Simulation summary

HSE06 gives lithium incorporated on the calcium sublattice in double perovskite tricalcium tungstate (Wyckoff site 2a, x = 0, y = 0, z = 0) (remark: further charges may be stable) an E(+3/+1) - E_VBM of 1.17 eV, an E_CBM - E(+3/+1) of 3.57 eV, an E(+1/-1) - E_VBM of 1.23 eV and an E_CBM - E(+1/-1) of 3.51 eV.
r2SCAN with HSE06 band edges predicts that P on S's site in NaS2 (I-42d) (site 16e at 0.12 0.65 0.65) has an acceptor ionization energy (0/-1) of 1.63 eV and an E_CBM - E(0/-1) of 1.46 eV.
PBE0 predicts that barium incorporated on the hafnium sublattice adjacent to tantalum incorporated on the hafnium sublattice in m-hafnium dioxide has an E(-1/-2) - E_VBM of 5.36 eV and an E(-2/-3) - E_VBM of 6.03 eV.
r2SCAN with HSE06 band edges gives carbon incorporated on the nitrogen sublattice in Mg3SrSiN4 (I41/a) (Wyckoff position 16f (0.05, 0.08, 0.2)) an E(+1/0) - E_VBM of 0.98 eV, a donor ionization energy (+1/0) of 2.79 eV, an acceptor ionization energy (0/-1) of 1.61 eV and an E_CBM - E(0/-1) of 2.15 eV.